Q: What does rev-vdW-DF2 give for Mn on Hf's site in free-standing monolayer 1T-HfS2 (remark: a lower bound, as the guest's own compounds aren't counted; not checked against measurements)?
A: The E_f(q = 0), Hf-rich, μ_Mn = μ(α-Mn) is 3.65 eV and the E_f(q = 0), S-rich, μ_Mn = μ(α-Mn) is -1.07 eV.

Q: What does r2SCAN+rVV10 give for an adatom of H on free-standing puckered monolayer GeSe (remark: not checked against measurements)?
A: The formation energy of the neutral defect relative to gas-phase H2 is 1.00 eV.